HSE06 hybrid DFT predicts that CaY2S4 (space group No. 65) has a calculated VBM–CBM gap of 1.25 eV.